Simulation summary

DD-PBE0 on HSE06 geometries gives a vanadium atom occupying a silicon lattice site in 4H-carborundum [P6_3mc, hexagonal] (4H polytype, charge 0, spin 1/2, on the quasi-cubic site of Si, about Cs symmetry, nucleus: Si with 4 C at 1.87 to 1.90 Å, 3.07 Å from the atom with the most spin, mean of 2 alike) (remark: the isotropic part lacks core polarization) an isotropic part of the ²⁹Si hyperfine tensor of -28.7 MHz and an axial component b of the ²⁹Si hyperfine tensor (A∥ = a + 2b) of -1.64 MHz.